Calculated properties

According to r²SCAN+rVV10, Y3B2 (space group R-3m) (in the unit cell of Y3C2) has a density of states within about 0.2 eV of the Fermi level of 1.074 states/eV per atom. At the TM level, Y2ZrIn2 (space group Immm) shows a density of states within about 0.2 eV of the Fermi level of 1.152 states/eV per atom. At the DFT (PBEsol) level, Ag2Al (space group C2/m) shows a density of states within about 0.2 eV of the Fermi level of 0.291 states/eV per atom. At the optB88-vdW level, Au2SnSb (space group R-3m) shows a density of states within about 0.2 eV of the Fermi level of 0.501 states/eV per atom, a mean Fermi velocity of 9.478 10⁵ m/s, a shear modulus (Hill average) of 15.33 GPa, a Young's modulus (Hill average) of 42.77 GPa, an elastic constant C11 of 90.48 GPa and an elastic constant C12 of 49.83 GPa. According to vdW-DF-C09, SrMoF6 (space group I4/m) (-1% strain applied along the [110] axis) has a density of states within about 0.2 eV of the Fermi level of 0.950 states/eV per atom, a spin polarisation near the Fermi level of 100 % and a largest spin moment on one atom of 1.616 μB. According to optPBE-vdW, Ca2Pd3Si (space group R-3m) ((11-20) plane strained biaxially by -1%) has a density of states within about 0.2 eV of the Fermi level of 0.318 states/eV per atom, an energy relative to the unstrained cell of 2.210 meV/atom and a mean in-plane stress, positive in tension of -1.906 GPa. At the r2SCAN meta-GGA level, Nb4GeSiN2 (space group P-6m2) shows a density of states within about 0.2 eV of the Fermi level of 0.454 states/eV per atom. At the LAK level, Hf2GeN (space group P63/mmc) ((0001) plane strained biaxially by +1.2%) shows a density of states within about 0.2 eV of the Fermi level of 0.344 states/eV per atom and a mean in-plane stress, positive in tension of 2.448 GPa. At the DFT (PBEsol) level, CuPt3 (space group Pmmm) shows a density of states within about 0.2 eV of the Fermi level of 1.342 states/eV per atom, a mean Fermi velocity of 2.729 10⁵ m/s, a shear modulus (Hill average) of 66.26 GPa, a Young's modulus (Hill average) of 183.0 GPa, a Poisson's ratio (Hill average) of 0.381 and a longitudinal speed of sound in a polycrystal of 4.271 km/s. According to rVV10, TiMoCAs (space group P-6m2) (on the lattice of TiNbCAs) has a density of states within about 0.2 eV of the Fermi level of 0.501 states/eV per atom. At the DFT (PBEsol) level, Si3GeSn2 (space group P3m1) shows a density of states within about 0.2 eV of the Fermi level of 0.028 states/eV per atom, a shear modulus (Hill average) of 40.92 GPa, a Young's modulus (Hill average) of 101.6 GPa, an elastic constant C11 of 124.4 GPa, an elastic constant C12 of 38.31 GPa and an elastic constant C13 of 32.01 GPa. At the N12 level, Ni3PtAl4 (space group Pmmm) shows a density of states within about 0.2 eV of the Fermi level of 0.363 states/eV per atom. According to DFT (PBEsol), CdCuVO4 (space group Cm) has a density of states within about 0.2 eV of the Fermi level of 0.322 states/eV per atom and a largest spin moment on one atom of 0.144 μB. At the TM level, Zr2CuAl (space group I4/mmm) shows a density of states within about 0.2 eV of the Fermi level of 0.650 states/eV per atom and a mean Fermi velocity of 3.373 10⁵ m/s. According to HSE06 hybrid DFT, TiNbGa2As2 (space group P4mm) has a density of states within about 0.2 eV of the Fermi level of 0.362 states/eV per atom, a shear modulus (Hill average) of 62.06 GPa, a Young's modulus (Hill average) of 159.9 GPa, an elastic constant C11 of 212.5 GPa, an elastic constant C12 of 109.9 GPa and an elastic constant C13 of 65.08 GPa. According to DFT-LDA, CaPdPtGa2 (space group I-4m2) has a density of states within about 0.2 eV of the Fermi level of 0.421 states/eV per atom.